DFT-LDA gives 4-layer WS₂ with AbA BcB CaC AcA stacking (sites lettered from the bottom, anions in capitals) (remark: not checked against measurements) an average electrostatic potential at the atoms of layer 2 relative to those of layer 1 (layers numbered from the bottom) of -66.8 mV, an average electrostatic potential at the atoms of layer 3 relative to those of layer 2 (layers numbered from the bottom) of -79.1 mV and an average electrostatic potential at the atoms of layer 4 relative to those of layer 3 (layers numbered from the bottom) of -13.1 mV.
HSE06 on r²SCAN+rVV10 geometries predicts that a 4-layer stack of WSe2 in AbA CaC AcA CaC stacking (sites lettered from the bottom, anions in capitals) (remark: not checked against measurements) has an average electrostatic potential at the atoms of layer 2 relative to those of layer 1 (layers numbered from the bottom) of 52.1 mV, an average electrostatic potential at the atoms of layer 3 relative to those of layer 2 (layers numbered from the bottom) of 0.4 mV and an average electrostatic potential at the atoms of layer 4 relative to those of layer 3 (layers numbered from the bottom) of -7.5 mV.
rev-vdW-DF2 gives a 4-layer stack of MoS2 in AbA BaB AcA CaC stacking (sites lettered from the bottom, anions in capitals) (remark: not checked against measurements) an average electrostatic potential at the atoms of layer 2 relative to those of layer 1 (layers numbered from the bottom) of 9.0 mV, an average electrostatic potential at the atoms of layer 3 relative to those of layer 2 (layers numbered from the bottom) of -61.8 mV and an average electrostatic potential at the atoms of layer 4 relative to those of layer 3 (layers numbered from the bottom) of -10.2 mV.